Simulation summary

r2SCAN+rVV10//rev-vdW-DF2 run on Si2H6* → 2 SiH3* on Cl-precovered Ru(0001) (5.9 Cl/nm²), supercell area of 1.02 nm² (remark: the same calculation in rev-vdW-DF2 missed its lab check on clean surfaces' barriers; the barrier may be too low, as DFT didn't follow the whole path) finished: reverse reaction barrier with respect to separately adsorbed products = 1.43 eV, transition-state energy referenced to the vapor-phase reactant = -2.70 eV
RPBE//rev-vdW-DF2 run on HI* → H* + I* on Cl-precovered Mo(110) (8.9 Cl/nm²), supercell area of 1.12 nm² (remark: the layer rearranges into a higher form than its reference, and a lower one may exist; the barrier may be too low, as DFT didn't follow the whole path) finished: reverse reaction barrier with respect to separately adsorbed products = 0.81 eV, transition-state energy referenced to the vapor-phase reactant = 1.16 eV